First-principles data

## ordered Hf₀.₅Zr₀.₅Si in No. 26
PET-OMat-S (machine-learned potential) results
remark: without LO-TO splitting
highest zone-center phonon frequency: 388 cm⁻¹